Calculated properties

r²SCAN gives the recoil ejection of Ga from the surface of GaN(0001), with three Cl for every four top Ga atoms (kick along the outward normal to the Ga atom, which has 3 Ga-N and 2 Ga-Cl bonds to the surface and lies 2.12 Å below the highest atom, 1.05 nm² cell at 0 K) a mean length of its Ga-N bonds to the surface before the kick of 1.96 Å, a mean length of its Ga-Cl bonds to the surface before the kick of 2.63 Å, a Bader partial charge on the recoil gallium atom before it is kicked of 1.63 e, an average QTAIM charge of the Cl atoms directly bonded to it before the impulse of -0.59 e and an average QTAIM charge of the N atoms directly bonded to it before the impulse of -1.57 e.